Simulation summary

With harmonic transition-state theory on optB88-vdW//rev-vdW-DF2, we obtain for SiHCl3(a) → SiCl3(a) + H(a) on Si-terminated t-WSi2(112) predosed to a coverage of 14.5 F atoms/nm² (supercell area of 1.24 nm²) (remark: the same calculation in rev-vdW-DF2 missed its lab check on clean surfaces' barriers; the surface itself rearranges; the layer rearranges into a lower form than its reference; the layer has a lower arrangement that the search missed; counts from the reactant's rearranged layer; may include a further rebuilding of the surface; the barrier may be too low, as DFT didn't follow the whole path; may be too fast, as any rise to the separated fragments isn't counted) a base-10 logarithm of the forward reaction rate constant in s⁻¹ at 200 °C of -5.3, a base-10 logarithm of the forward reaction rate constant in s⁻¹ at 300 °C of -2.1 and a base-10 logarithm of the forward reaction rate constant in s⁻¹ at 400 °C of 0.2.
With harmonic transition-state theory on rev-vdW-DF2, we obtain for the reaction Ir(cyclo[CCH2CH2CHCHCH2CH2CH])(Cp)* → Ir(Cp)* + cyclo[CCH2CH2CHCHCH2CH2CH]* on Ir(211) (remark: this method missed its lab check on barriers; the barrier may be far too high, as the path may not begin at the reactant's lowest pose) a base-10 logarithm of the forward reaction rate constant in s⁻¹ at 200 °C of 4.7, a base-10 logarithm of the forward reaction rate constant in s⁻¹ at 300 °C of 6.2, a base-10 logarithm of the forward reaction rate constant in s⁻¹ at 400 °C of 7.3 and a base-10 logarithm of the per-site reverse rate constant in s⁻¹ at 300 °C and unit coverages of -1.3.
Calculations on Ti(CH3)Cl3* dissociation to Ti(CH3)Cl2* + Cl* over I-precovered (5.9 nm⁻²), Si-terminated C54-TiSi2(111) (supercell area of 1.36 nm²) with harmonic transition-state theory on rev-vdW-DF2 (remark: this method missed its lab check on clean surfaces' barriers; an adsorbed state may be short-lived; the layer has a lower arrangement that the search missed; may be too fast, as any rise to the separated fragments isn't counted) yield a base-10 logarithm of the forward reaction rate constant in s⁻¹ at 200 °C of 7.6, a base-10 logarithm of the forward reaction rate constant in s⁻¹ at 300 °C of 8.3 and a base-10 logarithm of the forward reaction rate constant in s⁻¹ at 400 °C of 8.8.
With harmonic transition-state theory on r2SCAN+rVV10//rev-vdW-DF2, we obtain for the splitting of an adsorbed H2 molecule into 2 H adatoms on Cl-precovered Mo(321), Cl coverage 7.2 nm⁻² (supercell area of 1.11 nm²) (remark: the same calculation in rev-vdW-DF2 missed its lab check on clean surfaces' barriers) a base-10 logarithm of the forward reaction rate constant in s⁻¹ at 200 °C of 13.0, a base-10 logarithm of the forward reaction rate constant in s⁻¹ at 300 °C of 13.1, a base-10 logarithm of the forward reaction rate constant in s⁻¹ at 400 °C of 13.1, a base-10 logarithm of the per-site reverse rate constant in s⁻¹ at 300 °C and unit coverages of 4.0 and a common logarithm of the reaction probability per surface collision from the gas phase at 300 °C, layer blocking not included of 0.0.
With harmonic transition-state theory on optB88-vdW//rev-vdW-DF2, we obtain for AlH3(N(CH3)3)* → AlH3* + N(CH3)3* on Ru(0001) precovered with 11.8 F per nm² (supercell area of 1.02 nm²) (remark: the same calculation in rev-vdW-DF2 missed its lab check on clean surfaces' barriers; an adsorbed state may be short-lived; it may split as it lands; only an estimate, as no saddle converged; may be too fast, as any rise to the separated fragments isn't counted) a base-10 logarithm of the forward reaction rate constant in s⁻¹ at 200 °C of -13.9, a base-10 logarithm of the forward reaction rate constant in s⁻¹ at 300 °C of -9.0 and a base-10 logarithm of the forward reaction rate constant in s⁻¹ at 400 °C of -5.6.
With harmonic transition-state theory on rev-vdW-DF2, we obtain for the reaction Mo(N(CH3)2)4* → Mo(CH3NCH2)(N(CH3)2)3* + H* on Si-terminated tetragonal MoSi2(112) precovered with 19.4 Mo per nm² (supercell area of 1.65 nm²) (remark: this method missed its lab check on clean surfaces' barriers; may be too fast, as any rise to the separated fragments isn't counted) a base-10 logarithm of the forward reaction rate constant in s⁻¹ at 200 °C of 11.2, a base-10 logarithm of the forward reaction rate constant in s⁻¹ at 300 °C of 11.5, a base-10 logarithm of the forward reaction rate constant in s⁻¹ at 400 °C of 11.8 and a log10 γ at 300 °C, γ = reaction probability per gas-surface collision of 0.0.
With harmonic transition-state theory on optB88-vdW//rev-vdW-DF2, we obtain for the reaction Rh(EtCp)(chd)* → Rh(cyclo[CH2CHCHCHCHCH])(EtCp)* + H* on Rh(111) precovered with 7.6 CO per nm² (1.57 nm² cell, chd: 1,3-cyclohexadiene) (remark: the same calculation in rev-vdW-DF2 missed its lab check on clean surfaces' barriers; may be too fast, as any rise to the separated fragments isn't counted) a base-10 logarithm of the forward reaction rate constant in s⁻¹ at 200 °C of 6.8, a base-10 logarithm of the forward reaction rate constant in s⁻¹ at 300 °C of 7.9 and a base-10 logarithm of the forward reaction rate constant in s⁻¹ at 400 °C of 8.7.
Calculations on the reaction ZrCp2Cl* → ZrCpCl* + (Cp)* on Al-terminated D023-ZrAl3(110) with harmonic transition-state theory on rev-vdW-DF2 (remark: this method missed its lab check on barriers; the barrier may be far too high, as the path may not begin at the reactant's lowest pose) yield a base-10 logarithm of the forward reaction rate constant in s⁻¹ at 200 °C of 5.6, a base-10 logarithm of the forward reaction rate constant in s⁻¹ at 300 °C of 6.9, a base-10 logarithm of the forward reaction rate constant in s⁻¹ at 400 °C of 7.9 and a base-10 logarithm of the per-site reverse rate constant in s⁻¹ at 300 °C and unit coverages of 3.9.
With harmonic transition-state theory on RPBE//rev-vdW-DF2, we obtain for the elementary step Hf(NH3)I3* → HfI3* + NH3* on HfN(100) with mixed Hf/N termination a base-10 logarithm of the forward reaction rate constant in s⁻¹ at 200 °C of 5.7, a base-10 logarithm of the forward reaction rate constant in s⁻¹ at 300 °C of 6.9 and a base-10 logarithm of the forward reaction rate constant in s⁻¹ at 400 °C of 7.8.
Calculations on the reaction Ni(tmeda)Cl2* → Ni(tmeda)Cl* + Cl* on Al/Ni-terminated NiAl(110) precovered with 5.5 C2H5 per nm² (1.64 nm² cell, tmeda: tetramethylethylenediamine) with harmonic transition-state theory on optB88-vdW//rev-vdW-DF2 (remark: the same calculation in rev-vdW-DF2 missed its lab check on clean surfaces' barriers; the layer has a lower arrangement that the search missed; the saddle has no imaginary mode on a rigid slab; the layer rearranges into a higher form than its reference, and a lower one may exist; the search may have missed a lower arrangement of the layer; may be too fast, as any rise to the separated fragments isn't counted) yield a base-10 logarithm of the forward reaction rate constant in s⁻¹ at 200 °C of 8.2, a base-10 logarithm of the forward reaction rate constant in s⁻¹ at 300 °C of 9.1 and a base-10 logarithm of the forward reaction rate constant in s⁻¹ at 400 °C of 9.6.
With harmonic transition-state theory on rev-vdW-DF2, we obtain for the reaction Ta(CH3O)4N* → Ta(CH3O)4* + N* on N-terminated ε-TaN(10-11) (remark: this method missed its lab check on barriers; the saddle has no imaginary mode on a rigid slab; the barrier may be too low, as DFT didn't follow the whole path) a base-10 logarithm of the forward reaction rate constant in s⁻¹ at 200 °C of 5.2, a base-10 logarithm of the forward reaction rate constant in s⁻¹ at 300 °C of 6.5, a base-10 logarithm of the forward reaction rate constant in s⁻¹ at 400 °C of 7.5 and a base-10 logarithm of the per-site reverse rate constant in s⁻¹ at 300 °C and unit coverages of 5.6.
Calculations on the reaction HfCpCl3* + H* → HfCl3* + CpH* on Si-terminated HfSi(210) (axes b < c < a) with harmonic transition-state theory on RPBE//rev-vdW-DF2 (remark: only an estimate, as no saddle converged) yield a log10 of the forward rate constant in s⁻¹ at 200 °C, per site at unit coverages of -13.2, a log10 of the forward rate constant in s⁻¹ at 300 °C, per site at unit coverages of -8.7, a log10 of the forward rate constant in s⁻¹ at 400 °C, per site at unit coverages of -5.5 and a base-10 logarithm of the per-site reverse rate constant in s⁻¹ at 300 °C and unit coverages of -4.6.
With harmonic transition-state theory on r2SCAN+rVV10//rev-vdW-DF2, we obtain for the reaction Ru(Me-amd)(CO)* → Ru(Me-amd)* + CO* on Al/Ru-terminated RuAl(110) (Me-amd: N,N'-dimethylacetamidinate) (remark: the same calculation in rev-vdW-DF2 missed its lab check on barriers; the slab's lower magnetic state isn't used) a base-10 logarithm of the forward reaction rate constant in s⁻¹ at 200 °C of 7.8, a base-10 logarithm of the forward reaction rate constant in s⁻¹ at 300 °C of 8.8, a base-10 logarithm of the forward reaction rate constant in s⁻¹ at 400 °C of 9.5 and a base-10 logarithm of the per-site reverse rate constant in s⁻¹ at 300 °C and unit coverages of 5.6.
With harmonic transition-state theory on r2SCAN+rVV10//rev-vdW-DF2, we obtain for dissociation of adsorbed Cu(CH3CH(CH3)NC(CH3)NC(CH3)CH3) into adsorbed Cu and adsorbed CH3CH(CH3)NC(CH3)NC(CH3)CH3 on Al/Cu-terminated θ-CuAl2(101) (remark: the same calculation in rev-vdW-DF2 missed its lab check on barriers) a base-10 logarithm of the forward reaction rate constant in s⁻¹ at 200 °C of 13.0, a base-10 logarithm of the forward reaction rate constant in s⁻¹ at 300 °C of 13.0, a base-10 logarithm of the forward reaction rate constant in s⁻¹ at 400 °C of 13.0 and a base-10 logarithm of the per-site reverse rate constant in s⁻¹ at 300 °C and unit coverages of 9.4.
Calculations on the reaction Al(N(CH3)2)(Cp)* → Al(Cp)* + N(CH3)2* on Al/Co-terminated CoAl(110) with harmonic transition-state theory on optB88-vdW//rev-vdW-DF2 (remark: the same calculation in rev-vdW-DF2 missed its lab check on barriers; an adsorbate's ring lies on the surface, and has nearly left its metal) yield a base-10 logarithm of the forward reaction rate constant in s⁻¹ at 200 °C of 2.8, a base-10 logarithm of the forward reaction rate constant in s⁻¹ at 300 °C of 4.7 and a base-10 logarithm of the forward reaction rate constant in s⁻¹ at 400 °C of 6.0.
With harmonic transition-state theory on optB88-vdW//rev-vdW-DF2, we obtain for the reaction SiH2I2* → SiH2I* + I* on Co/Si-terminated CoSi(100) precovered with 3.4 CO per nm² (1.17 nm² cell) (remark: the same calculation in rev-vdW-DF2 missed its lab check on clean surfaces' barriers; an adsorbed state may be short-lived) a base-10 logarithm of the forward reaction rate constant in s⁻¹ at 200 °C of 8.1, a base-10 logarithm of the forward reaction rate constant in s⁻¹ at 300 °C of 8.9 and a base-10 logarithm of the forward reaction rate constant in s⁻¹ at 400 °C of 9.4.